Task: estimate the LAK result for Al3 As1 N1 P1 (Imm2).
Answer: ΔHf -0.7 eV atom⁻¹